First-principles data

crystal	space group	system	lab value	theory	remark	result
wurtzite zinc sulphide	P6<sub>3</sub>mc	-	band gap = 3.91 eV (2H, 2 K, gap at Gamma)	PBE0	-	computed bandgap energy 3.99 eV
PbSnSbH	Amm2	-	-	rev-vdW-DF2	-	volume 23.3 Å³/atom
SrCaFe<sub>4</sub>O<sub>8</sub>	Imm2	-	-	PBE+U	-	volume 14.3 Å³/atom
Eu<sub>2</sub>STe	R-3m	-	-	GGA-PBEsol	-	net magnetization 3.48 μB/atom
SnSeTe	-	2D slab	-	GGA-PBEsol	-	density of states N(E) averaged over approximately E<sub>F</sub> ± 0.2 eV 0.194 states/eV per atom
rhombohedral perovskite LAO	-	-	band gap = 5.6 eV (perovskite)	GGA-PBE	-	computed minimum vertical band gap 4.098 eV
CoAl4	R-3m	-	-	LAK	-	net magnetization 0.24 μB/atom
rock-salt strontium sulphide	-	external pressure of 1.5 GPa	-	TPSS	-	effective mass of electrons 0.40 m_0
HfTiS<sub>4</sub>	I-4m2	+0.5% (100) biaxial strain	-	HSEsol	-	computed minimum vertical band gap 0.948 eV
SnBiBr	P3m1	-	-	r2SCAN+D3(BJ)	doubtful	density of states N(E) averaged over approximately E<sub>F</sub> ± 0.2 eV 0.274 states/eV per atom
BaSi<sub>6</sub>N<sub>8</sub>	Imm2	-	-	PET-OMat-S (machine-learned potential)	-	volume 12.3 Å³/atom
SnHgSeTe	Pm	-	-	DFT-LDA	-	formation energy from the elements -0.21 eV/atom